Simulation summary

According to HSE06 under pressure (with r2SCAN's cells and pressures), SnTl₆I₁₀ in P3̄1c has a volume deformation potential aV of the smallest direct HSE06 gap of 3.28 eV.

According to HSE06 under pressure (with r2SCAN+rVV10's cells and pressures), Sr3P2S8 in P-3m1 has a volume deformation potential aV of the smallest direct HSE06 gap of 2.90 eV.

According to HSE06 under pressure (with r2SCAN+rVV10's cells and pressures), orthorhombic Sr₂Si has a volume deformation potential aV of the smallest direct HSE06 gap of 1.46 eV.

At the HSE06 under pressure (with r2SCAN+rVV10's cells and pressures) level, SnMgAsP in I2₁2₁2₁ shows a volume deformation potential aV of the smallest direct HSE06 gap of -5.35 eV.

According to HSE06 under pressure (with r2SCAN's cells and pressures), Rb2MgCdBr6 in P4/m has a volume deformation potential aV of the smallest direct HSE06 gap of -4.41 eV.

According to HSE06 under pressure (with r2SCAN's cells and pressures), β-TeO₂ has a volume deformation potential aV of the smallest direct HSE06 gap of 2.73 eV.

According to HSE06 under pressure (with r2SCAN+rVV10's cells and pressures), LiRbTe in P4/nmm has a volume deformation potential aV of the smallest direct HSE06 gap of -3.82 eV.

According to HSE06 under pressure (with r2SCAN's cells and pressures), VAgF₆ in R3̄ has a volume deformation potential aV of the smallest direct HSE06 gap of 0.94 eV.

At the HSE06 under pressure (with r2SCAN's cells and pressures) level, InN₃ in R3̄m shows a volume deformation potential aV of the smallest direct HSE06 gap of 5.80 eV.

According to HSE06 under pressure (with r2SCAN+rVV10's cells and pressures), CsYZnTe3 in Cmcm has a volume deformation potential aV of the smallest direct HSE06 gap of 1.14 eV.

According to HSE06 under pressure (with r2SCAN's cells and pressures), AcNa₃O₃ in Pm3̄m has a volume deformation potential aV of the smallest direct HSE06 gap of 2.36 eV.

According to HSE06 under pressure (with r2SCAN's cells and pressures), CaSe in P6₃/mmc has a volume deformation potential aV of the smallest direct HSE06 gap of 1.50 eV.

According to HSE06 under pressure (with r2SCAN+rVV10's cells and pressures), Tl4CdI6 in P4/mnc has a volume deformation potential aV of the smallest direct HSE06 gap of 2.87 eV.

According to HSE06 under pressure (with r2SCAN's cells and pressures), YNa₃O₃ in Pm3̄m has a volume deformation potential aV of the smallest direct HSE06 gap of -1.43 eV.

According to HSE06 under pressure (with r2SCAN+rVV10's cells and pressures), PtCs₂I₂Cl₄ in I4/mmm has a volume deformation potential aV of the smallest direct HSE06 gap of 3.53 eV.